Simulation summary

LDA gives TaVSi2As2 (P4mm) (+1.2% biaxial strain in the (110) plane) an average DOS within approximately ±0.2 eV of the Fermi level of 0.252 states/eV per atom, a strain energy Es of 5.410 meV atom⁻¹ and a mean in-plane stress σ∥ (positive = tensile) of 4.841 GPa.
GFN1-xTB (tight binding) predicts that Sn3GeSi8 (Cm, #8) (uniaxially strained by -1.5% along [001]) has a strain energy Es of 1.048 meV atom⁻¹ and a uniaxial stress σ (positive in tension) of -0.989 GPa.
N12 predicts that CFN (I4mm, #107) (remark: doubtful) has an orientationally averaged effective hole mass (harmonic average) of 5.101 mₑ.
r2SCAN predicts that BaIrPtSe6 (P312) has a volume of 28.9 Å3/atom.